DFT results

Ga2SeSTe in Cc was studied in mTASK, where its energy at which optical absorption first reaches 10 per micrometre equals 3.720 eV, its 589 nm reflectivity equals 17.01 %, its n(589 nm) equals 2.404, its absorption index k at 589 nm equals 0.000, its n(193 nm) equals 2.199 and its absorption index k at 193 nm equals 1.478. Li2SrGeSe4 in I-42m (at 1.5 GPa) was studied in GAM, where its energy at which optical absorption first reaches 10 per micrometre equals 3.037 eV, its 589 nm reflectivity equals 22.04 %, its n(589 nm) equals 2.770, its absorption index k at 589 nm equals 0.011, its n(193 nm) equals 2.007 and its absorption index k at 193 nm equals 1.999. Within r²SCAN, InGeP in P3m1 (on the lattice of AlGeP) is found to have an energy at which optical absorption first reaches 10 per micrometre of 2.370 eV, a 589 nm reflectivity of 34.69 %, a n(589 nm) of 3.859, an absorption index k at 589 nm of 0.160, a n(193 nm) of 1.520 and an absorption index k at 193 nm of 2.941. Within TASK, rhombohedral LaAlO3 in R-3c (+4.5% shear strain between [0001] and [11-20]) is found to have an energy at which optical absorption first reaches 10 per micrometre of 5.996 eV, a 589 nm reflectivity of 10.72 %, a n(589 nm) of 1.974, an absorption index k at 589 nm of 0.000, a n(193 nm) of 2.598 and an absorption index k at 193 nm of 0.409. Measurements on unstrained LaAlO3 (R-3c) find a refractive index of 2 (single crystal, at 611 nm).